First-principles data

compound & case & theory & remark & result \\
\hline
Si & C$_\text{i}$–Au$_\text{Si}$, net spin 1 μB at charge 0 and 0 μB at charge -1 & HISS & the spin is unsure; the same atoms are lower as another defect; may be a broken-symmetry spin state; other motions may carry the capture; such barriers missed their lab check, and real ones can be far lower & hole capture barrier from Marcus theory (initial charge state -1) 0.82 eV \\
SiO$_2$ (amorphous, Si:OH = 6:1, model formula Si$_{36}$O$_{75}$H$_6$) & reaction Si-OH + CH3OH → Si-OCH3 + H2O of one molecule with one Si-OH bond, at one 1.61 Å bond picked for a low transition state, with the attacked Si bonded to 4 O, and the leaving O to 1 H and 1 Si at an angle of 120° to the bond, at the transition state & r2SCAN+rVV10 & the glass is a bond-switching model & partial-Hessian imaginary frequency (remaining host atoms fixed) 833 1/cm; r(Si_attacked–O_leaving) 1.93 Å; Si–O distance (attacked atom to the molecule's O) 1.74 Å; separation of the migrating hydrogen from the molecule-derived oxygen 1.13 Å; O···H distance (leaving atom to transferred atom) 1.31 Å \\